Task: estimate the r2SCAN result for TaNb₆Al(121) in Pmm2.
Answer: surface energy 2.42 J/m²

Task: estimate the r²SCAN+U result for the (101) surface of Na5Mn2AlF12 in P-1.
Answer: surface energy 0.54 J/m²

Q: What does r²SCAN+U+rVV10, without spin-orbit coupling, over all directions give for nickel(IV) oxide (NiO₂) in C2/m?
A: The mean electron effective mass is 1.26 electron masses.

Q: What does r2SCAN give for Li2TiO2 in R3m?
A: The formation energy is -2.13 eV per atom.

Task: estimate the HSE06 result for germanium(II) telluride (GeTe) in Cmc2₁.
Answer: theoretical least direct gap 1.41 eV

Task: estimate the HSEsol result for AlAsTe₃ in C2/m.
Answer: net magnetic moment 0.00 μB per atom

Task: estimate the PBEsol result for Li₂BaSiS₄ in I4̄2m.
Answer: volume 21.2 Å³ per atom

Task: estimate the r²SCAN+U result for VBO₄ in P3₁21.
Answer: net magnetic moment 0.00 μB per atom

Q: What does HSE06, of the electrons alone, at long wavelengths give for SrMgBeAl₂N₄ in P2/m?
A: The birefringence is 0.065 and the refractive index is 2.165.

Q: What does r²SCAN+U give for Sr₆PbFe₄O₁₀Cl₆ in P4̄m2?
A: The theoretical band gap is 2.60 eV.

Q: What does Boltzmann equation in PET-MAD, on a structure that the potential relaxed and DFT didn't give for Ru₂TaIn in Fm3̄m (temperature: 300) (remark: without scattering by electrons)?
A: The mean lattice thermal conductivity at 300 K by the Boltzmann equation in a learned potential is 19.52 W/(m K), the lattice thermal conductivity in its best direction at 300 K by the Boltzmann equation in a learned potential is 19.52 W/(m K), the lattice thermal conductivity in its worst direction at 300 K by the Boltzmann equation in a learned potential is 19.52 W/(m K), the ratio of the best direction's lattice thermal conductivity to the worst's at 300 K by the Boltzmann equation in a learned potential is 1.00, the mean lattice thermal conductivity with one isotope of each element at 300 K by the Boltzmann equation in a learned potential is 21.19 W/(m K) and the lattice thermal conductivity along a at 300 K by the Boltzmann equation in a learned potential is 19.52 W/(m K).

Task: estimate the r2SCAN result for the (2-1-11) surface of Al2Ti2SnGeSiO13 in P3.
Answer: surface energy 1.46 J/m²